When an ordered monolayer of the alcohol C18H38O (R-OH → RO* + ½ H2, R = octadecyl) on bare Pt(111) surface (surface density 4.28 molecules per nm², 2 in each cell) is calculated with optB88-vdW on rev-vdW-DF2 geometries (remark: this kind of calculation missed its lab check; such changes were mostly too negative; noisy by about 0.05 eV), the work-function modification Δϕ due to the coating is -1.04 eV. We ran ωB97M-V//ωB97X-D3(BJ) on the gas-phase ion-pair formation e⁻ + NbCl5(NHMe2) → NbCl4(NHMe2)⁺ + Cl⁻ + e⁻ (remark: not checked against measurements) and found that its thermochemical threshold at 0 K is 6.55 eV. We ran ωB97X-D3(BJ) on the gas-phase ligand-exchange reaction Al(C2H5)2(CH3) + Zn(C2H5)2 → Al(C2H5)3 + Zn(C2H5)(CH3) and found that its entropy of reaction at 298 K and 1 bar is -9.0 J/(mol K) and its change in zero-point energy on reaction is -0.3 kJ/mol. We ran HSE06 on the Zr(Hf)–Sc(Hf) complex in o-hafnium oxide (Pca21, orthorhombic) (charge 0, spin 1/2, about C1 symmetry, nucleus: Sc with 7 O at 2.11 to 2.30 Å, part of the defect, 2.16 Å from the atom with the most spin) (remark: the electron may be partly the host's own) and found that its net spin within the atom's Voronoi cell is -0.010 electrons, its l = 0 projected spin population in the atom's PAW sphere is -0.001 electrons, its integrated p spin density inside the atomic PAW sphere is -0.002 electrons and its atomic d spin population ρ_d (PAW sphere) is -0.010 electrons. We ran PBE0-D3(BJ) on r2SCAN+rVV10 geometries on the reaction Si-O + HBr → Si-Br + H-O of one molecule with one Si-O bond in normal-density amorphous SiO2 generated by bond switching (at a typical Si–O–Si linkage of 155°, breaking bond 1.6 Å, target Si bonded to 4 O, leaving O to 2 Si) (remark: the glass is a bond-switching model; the attacked bond doesn't fully break) and found that its theoretical supercell bandgap at the Γ point in the transition state is 6.00 eV and its theoretical supercell band gap at Γ in the product state is 6.49 eV. When the band of the Ti-O stretch of OH bonded to two Sr and Ti (mixed with the symmetric Sr-O stretch of OH bonded to two Sr and Ti; skeletal bend at OH bonded to two Sr and Ti; 3 modes per cell) on hydroxylated tetragonal SrTiO3(001), SrO-ended, with 3.3 OH that bridge two Sr and 3.3 lattice OH per nm² (cell area 1.2 nm²) is calculated with r2SCAN+rVV10 (remark: such values missed their lab check in r2SCAN+rVV10; the real surface's full reconstruction is left out; less sure, as it couples to atoms that were held), the harmonic freq. (intensity-weighted avg.) is 471 cm-1 and the harmonic vibrational frequency upon H-to-D isotopic substitution is 456 cm-1. We ran r2SCAN on a Zn atom (bonded to 3 O; to 4 O without the defect; 1.83 Å from the defect) at an O vacancy (charge 0; the missing O was bonded to 1 Ga and 3 Zn; nearest metals Zn at 1.4 Å, Zn at 1.8 Å, Zn at 1.9 Å, Ga at 3.0 Å and Zn at 3.4 Å) in a-Ga-Zn-O (cation ratio Ga:Zn = 1:5) (remark: such values missed their lab check; a learned potential made the glass; includes a lasting rearrangement of the glass) and found that its ⁶⁷Zn quadrupole coupling C_Q (eQV_zz/h) is 22.8 MHz and its asymmetry parameter of the nuclear quadrupole interaction is 0.82. When an In atom (with a share of the trapped electrons; neighbours O at 2.07, 2.17, 2.48 and 2.62 Å; nearest metal In at 2.73 Å; 2.67 Å from the defect) at interstitial H (charge -1; as a hydroxyl; nearest metals Ga at 2.4 Å, Ga at 2.6 Å, Ga at 2.6 Å, In at 2.7 Å and In at 3.4 Å) in a-In-Ga-O (cation ratio In:Ga = 1:1) is calculated with HSE06 on r2SCAN geometries (remark: such values missed their lab check, which had only other elements; a learned potential made the glass; metals trap two of the electrons, and in HSE06 such forms are almost never as stable as charge +1), the ¹¹⁵In C_Q is -502 MHz and the asymmetry parameter of the nuclear quadrupole interaction is 0.66. When an O atom (bonded to 1 In and 2 Ga; 3.46 Å from the defect) at an O vacancy with one H 2.3 Å away (charge -1; as H on metal; the missing O was bonded to 1 In, 1 Ga and 1 Zn; the metals nearest to the vacant site are Ga at 1.6 Å, In at 1.8 Å, Zn at 2.6 Å, Zn at 2.9 Å and Ga at 3.4 Å) in a-InGaZnO (In:Ga:Zn = 2:1:1) is calculated with r2SCAN (remark: not checked against measurements; a learned potential made the glass; metals trap two of the electrons, and in HSE06 such forms are almost never as stable as charge +1; without the cell's charged background, about 0.2 eV higher per unit of positive charge; with the core hole its sign may differ), the initial-state oxygen 1s core-electron binding energy minus its mean value in the film without defects is 0.46 eV and the initial-state O 1s core-level shift (CLS) from the same atom's binding energy in the pristine structure is 0.04 eV. When Ce-substituted ZnO (P63mc, Zn-site dopant fraction 2.08%, dopant density 8.8×10²⁰ cm⁻³) (q = 0 dopants in a periodic supercell, undoped-host r2SCAN lattice parameters, site symmetry C_s, scalar-relativistic) is calculated with r2SCAN (remark: not checked against measurements; another form is close in energy, and other methods may prefer it; the relaxation didn't fully converge), the Fermi level relative to the conduction band minimum in the rigid-band model of the undoped host with the same number of electrons is 1.060 eV and the electronic density of states at E_F from the undoped band structure, rigidly filled with the same number of conduction electrons is 1.7e+21 per eV per cm³. When an O atom (bonded to 3 Ga at 1.80 to 1.89 Å) in a-In-Ga-O (cation ratio In:Ga = 1:5) (quenched structure 8, no defects) is calculated with LAK on r2SCAN geometries (remark: such values missed their lab check; a learned potential made the glass), the ¹⁷O quadrupole coupling C_Q (eQV_zz/h) is 4.15 MHz. We ran LC-ωPBE-D3(BJ)/SMD//B3LYP-D4 on the aqueous etch step in which F⁻ breaks the Si-O bond of Si(OH)3-OH (extra explicit waters: 6, etchant: 1 M, mechanism: associative, path: alternative to the lowest found) (remark: this method missed its lab check) and found that its Gibbs free energy barrier at 25 °C (largest rise from the reactants or any preceding minimum) is 75.8 kJ/mol. When a free-standing Hf0.5Zr0.5O2 slab (parent phase: polar orthorhombic Pca21, orientation: (100), cation layers: 6) (polar axis c, Hf and Zr in alternate planes, 1×2 cell, bare, doped with 1 Ta for Hf and 1 N for O per 51 Å² cell, dopants in the outermost cation layer at the face with the lower vacuum level before doping) is calculated with r2SCAN+rVV10 (remark: not checked against measurements; the doped film is only metastable; the k-mesh can miss a band edge), the ionization potential, face with the higher vacuum level before doping is 7.58 eV, the ionisation energy at the face with the lower vacuum level before doping is 7.14 eV, the EA of the face with the higher vacuum level before doping is 4.14 eV, the EA of the face with the lower vacuum level before doping is 3.70 eV and the theoretical VBM–CBM gap (counting any surface states) is 3.45 eV. When Ru(acac)2(CO)2* → Ru(CH3C(O)CHC(CH2)O)(acac)(CO)2* + H* on O-modified Ru(0001) (O coverage 5.0 nm⁻²) (1.59 nm² cell, acac: acetylacetonate) is calculated with optB88-vdW//rev-vdW-DF2 (remark: the same calculation in rev-vdW-DF2 missed its lab check on clean surfaces' barriers), the activation energy from the adsorbed reactant is 0.16 eV and the coverage-induced shift of the transition-state energy from its clean-surface value, both relative to the gas phase is 0.34 eV. When MgZnO2 in space group Pmc2₁ doped to 2.6×10²¹ cm⁻³ with Ga on the Mg sublattice (12.5% of sites) (ordered alloy supercell, periodic charge-neutral doping, pristine r2SCAN lattice constants, SOC not included) is calculated with TASK on r2SCAN geometries (remark: the same calculation in HSE06 missed its lab check), the optical bandgap increase with E_F raised rigidly in the undoped host bands to give the same electron count is 1.508 eV, the m*_opt (undoped host, rigid bands, same electron concentration) is 0.599 m_e and the unscreened plasma energy E_p for an equal density of conduction electrons in the frozen band structure of the undoped crystal is 2.47 eV. When the NH2 adsorbate on a tetragonal MoSi2(112) slab with Si termination and a pre-existing Si adlayer of 16.9 atoms/nm² (surface cell area 1.24 nm²) is calculated with rev-vdW-DF2 (remark: the surface itself rearranges; the layer rearranges into a lower form than its reference), the change in work function due to adsorption is -0.39 eV. We ran r2SCAN ΔSCF on a Ga atom (neighbours O at 1.80, 1.81, 1.89 and 1.90 Å; nearest metal Ga at 3.02 Å; 3.24 Å from the defect) at interstitial H (charge +1; as a hydroxyl; nearest metals Ga at 2.6 Å, In at 2.7 Å, In at 2.7 Å, Zn at 3.2 Å and Ga at 3.2 Å) in amorphous In-Ga-Zn oxide (In:Ga:Zn = 2:3:1) (remark: not checked against measurements; a learned potential made the glass; includes a lasting rearrangement of the glass; without the cell's charged background, about 0.2 eV higher per unit of positive charge) and found that its Ga 2p XPS binding energy shift vs. the mean over Ga atoms in the defect-free film is 0.66 eV. We ran RPBE-D3//r2SCAN+rVV10 on N2H4 adsorbed on fluorinated bixbyite Y2O3(111), with 3.1 bridging F per nm² (coverage 0.52 per nm², intact) (remark: not checked against measurements) and found that its binding energy to the surface (negative if bound) is -1.29 eV. When Pt on Si's site in 4H-SiC (P63mc) (4H polytype, charge -1, spin 3/2, on the hexagonal site of Si, about C3v symmetry, nucleus: Si with 4 C at 1.84 to 1.90 Å, 3.11 Å from the atom with the most spin, mean of 3 alike) is calculated with HSE06 (remark: the isotropic part lacks core polarization), the ²⁹Si Fermi contact term is -3.33 MHz and the axial component b of the ²⁹Si hyperfine tensor (A∥ = a + 2b) is -0.45 MHz. We ran PBE0-D3(BJ) on a saddle from the learned potential OrbMol-v2 on the gas-phase ligand exchange Rh(acac)(cod) + SiH2Cl2 → RhH(cod) + SiHCl2OC(CH3)(CHC(CH3)(O)) (acac: acetylacetonate, cod: 1,5-cyclooctadiene) (remark: not checked against measurements; DFT didn't confirm this saddle) and found that its electronic energy of the singlet transition state relative to the separated reactants is 102.2 kJ/mol. We ran ωB97M-V/SMD//B3LYP-D4 with no outer waters on the aqueous conversion of [WO(H3SiO4)(OH)2(H2O)2] (distorted octahedral, doublet, ligand bound by 1 O, protonated at O ×3) to [WO(H3SiO4)(OH)2(H2O)] (trigonal bipyramidal, doublet, ligand bound by 1 O, protonated at O ×3) (balanced by liquid water; ligand, in any protonation state: silicate) (remark: not checked against measurements) and found that its standard free energy change ΔG° at 25 °C is -6.8 kJ/mol. We ran r2SCAN on a Ga atom (bonded to 4 O; 3.90 Å from the defect) at an O vacancy (charge +2; the missing O was bonded to 4 In; nearest metals In at 2.0 Å, In at 2.6 Å, In at 2.6 Å, In at 2.7 Å and In at 3.6 Å) in amorphous In-Ga-Zn oxide (In:Ga:Zn = 4:1:1) (remark: not checked against measurements; a learned potential made the glass; includes a lasting rearrangement of the glass; without the cell's charged background, about 0.2 eV higher per unit of positive charge; with the core hole its sign may differ) and found that its initial-state gallium 1s core-electron binding energy minus its mean value in the film without defects is 0.03 eV and its initial-state Ga 1s core-level shift (CLS) from the same atom's binding energy in the pristine structure is 0.00 eV. We ran PBEsol on the V(Al)–N(i) complex in PtAl2 (platinum dialuminide) (Fm-3m, cubic) (remark: not checked against measurements; a lower pair with a displaced host atom isn't counted; only metastable, as the same atoms are lower as a pair) and found that its formation energy relative to the most stable N site in the extreme Pt-rich limit, where a native defect has zero formation energy is 2.36 eV, its formation energy relative to the most stable N site in the extreme Al-rich limit, where a native defect has zero formation energy is 3.85 eV and its formation energy relative to the most stable N site, at the midpoint of the chemical potential range is 2.95 eV. When Ti on Al's site next to Zn on Al's site in wurtzite AlN (P63mc) (charge +1, spin 1/2, about Cs symmetry) is calculated with HSE06, the net spin magnetization summed over all Al sites is 0.00 electrons, the net spin magnetization summed over all N sites is 0.95 electrons, the net spin magnetization summed over all Ti sites is 0.00 electrons and the net spin magnetization summed over all Zn sites is 0.05 electrons.